DFT (PBEsol) predicts that tetragonal LaMg4Ge3 (space group P4/mmm, #123) (remark: without LO-TO splitting) has a maximum zone-center phonon frequency (no LO-TO splitting) of 300 1/cm.
DFT (PBEsol) predicts that Mg2SeTe (space group I-42d) (+1.2% biaxial strain in the (001) plane) (remark: without LO-TO splitting) has a maximum zone-center phonon frequency (no LO-TO splitting) of 294 1/cm.
AM05 gives RbF2 (space group I4/mmm) (+3% uniaxial strain along [100], other dimensions held) (remark: without LO-TO splitting) a maximum zone-center phonon frequency (no LO-TO splitting) of 412 1/cm.
r2SCAN+D3(BJ) gives rhombohedral Sc2ZnSiO6 (space group R3, #146) (remark: without LO-TO splitting) a maximum zone-center phonon frequency (no LO-TO splitting) of 727 1/cm.
Stillinger-Weber (force field) predicts that rhombohedral Cd2Zn5Te7 (space group R3m, #160) (remark: without LO-TO splitting) has a maximum zone-center phonon frequency (no LO-TO splitting) of 273 1/cm.
DFT (PBEsol) gives rhombohedral MgHg4Se3Te2 (space group R3m, #160) (remark: without LO-TO splitting) a maximum zone-center phonon frequency (no LO-TO splitting) of 246 1/cm.
hybrid DFT (HSE06) predicts that hexagonal Ni3In (space group P63/mmc, #194) (remark: doubtful; without LO-TO splitting) has a maximum zone-center phonon frequency (no LO-TO splitting) of 339 1/cm.
PET-OMat-S (machine-learned potential) gives monoclinic Sc6In3PN2 (space group C2/m, #12) (remark: without LO-TO splitting) a maximum zone-center phonon frequency (no LO-TO splitting) of 442 1/cm.